First-principles data

[DFT (PBEsol)] CuScTe2 in R-3m: theoretical electronic band gap = 0.0 eV
[DFT (PBE)] Li2Na2OSe in R-3m, on the lattice of Na2Li2OTe: theoretical electronic band gap = 1.0 eV
[DFT (PBE)] Ti2RuCu in P4mm: theoretical electronic band gap = 0.0 eV
[PBE0@PBE] 6H-SiC in P63mc, +2.4% biaxial strain in the (11-20) plane, other dimensions held: theoretical electronic band gap = 3.4 eV [observed: unstrained SiC (6H, P63mc): band gap = 3.02 eV (indirect)]
[HSE06@PBE] AlBN2 in P3m1, -2.4% biaxial strain in the (0001) plane: theoretical electronic band gap = 5.2 eV
[DFT-LDA] MoAl2 in P4/mmm, +1.5% biaxial strain in the (001) plane: theoretical electronic band gap = 0.0 eV [observed: unstrained MoAl2 (phase not stated): band gap = 0 eV (metallic, no gap)]
[DFT-LDA] InGaAlSb3 in P3m1, +4.5% shear strain between [1-100] and [0001]: theoretical electronic band gap = 0.0 eV
[HSE06@PBE] CdO2Sr in R-3m: theoretical electronic band gap = 3.4 eV
[HSE06@PBE] KMgN2Y in P-4m2, at 4 GPa: theoretical electronic band gap = 2.4 eV
[GW (G₀W₀@PBE)] MgO2Zn in P3m1: theoretical electronic band gap = 3.1 eV [observed: Mg0.5Zn0.5O (alloy): band gap = 4.5 eV (film, metastable solid solution)]
[DFT (PBE)] HfO6TiZr in P3m1: theoretical electronic band gap = 1.9 eV
[revPBE] Co2IrSi6 in Immm: theoretical electronic band gap = 0.0 eV